DFT results

According to r2SCAN meta-GGA, ordered Sc0.75Ga0.25N (I4/mmm) (at 5 GPa) has a calculated Eg^dir of 0.938 eV.